{"formula": "monoclinic HfO2", "sg": "#14", "case": "interstitial Au atom, net spin 1 μB at charge +2 and 0 μB at charge +1", "xc": "DFT (r2SCAN)", "remark": "one charge is never the lowest (negative U); the host also self-traps holes; such energies were too low in their lab check", "vertical photoionisation energy for hole release from charge state +2 [eV]": 3.05}